crystal	system	theory	remark	quadrupole coupling C_Q of ⁷¹Ga [MHz]
low-density amorphous InGaZnO4 (4.75 g/cm³)	Ga atom (bonded to 4 O; 3.88 Å from the defect) at an O vacancy (charge +2; the missing O was bonded to 1 Ga and 2 Zn; nearest metals Ga at 2.5 Å, Zn at 2.8 Å, Zn at 2.9 Å, In at 3.0 Å and Ga at 3.7 Å)	LAK on r²SCAN geometries	such values missed their lab check; a learned potential made the glass; the sign means little, as η is near 1	-9.3